| formula | space group | case | theory | remark | result |
|---|---|---|---|---|---|
| CSc6Sn2 | P-3m1, #164 | - | r2SCAN+rVV10 | - | theoretical E_gap 0.00 eV |
| TiVMo2O6 | R3 | +3.6% biaxial strain in the (0001) plane | DFT (LDA) | doubtful | net magnetic moment μ 0.09 μ_B/atom |
| B2Ti2Zr | I4/mmm, #139 | - | DFT-HSE06 | doubtful: it includes the strain energy of another functional's geometry | formation energy per atom -0.50 eV atom⁻¹ |
| cesium dibromoiodate(I) | R-3m, #166 | - | MS1 | - | hole effective mass (harmonic mean over directions) 1.810 m_e |